Simulation summary

AuCuRb10O4Te2 (I4/mmm, No. 139) / MACE-MPA-0 (machine-learned potential) / volume 34.0 Å3/atom